We ran PET-OMat-S (machine-learned potential) on CsRbSrH4 [Cmcm] and found that its bulk modulus is 15 GPa.
We ran PET-OMat-S (machine-learned potential) on sodium chromium disulfide [P-3m1] (lattice fixed to that of NaRhS2) and found that its bulk modulus is 61 GPa.
We ran MACE-MPA-0 (machine-learned potential) on Ca2RuCu3O6 [C2/m] and found that its bulk modulus is 89 GPa.
We ran PBEsol on Ba3AsClBr2 [P4/mmm] (lattice fixed to that of Sr3AsClBr2) and found that its bulk modulus is 57 GPa.
We ran PET-OMAD-S (machine-learned potential) on SrZnIn [C2/m] and found that its bulk modulus is 39 GPa.
When C7Br5N [Pc] is calculated with rVV10, the bulk modulus is 13 GPa.
When CdMg2ZnTe4 [Pmm2] is calculated with PBEsol, the bulk modulus is 41 GPa.
When CsKLiSb [P2_1/m] is calculated with AM05, the bulk modulus is 13 GPa.